Q: What does PBEsol give for In2Al10AsP7Sb4 in Cm, no. 8?
A: The formation energy is -0.28 eV/atom.

Task: estimate the HISS result for Nb3Fe8Zn in P3m1, no. 156 (remark: not the ground state).
Answer: density of states within about 0.4 eV of the Fermi level 0.419 states/eV per atom, spin polarisation near the Fermi level 2.70 % and largest spin moment on one atom 3.185 μB

Q: What does PBEsol give for Rh2Sn3Pb in Fmm2, no. 42 (remark: without LO-TO splitting)?
A: The highest zone-center phonon is 220 cm-1.

Q: What does GAM give for BaIn2 in P6/mmm, no. 191 (remark: doubtful: it relaxed to a cell whose proportions differ from the given one's by over 8%)?
A: The formation energy is -0.17 eV/atom.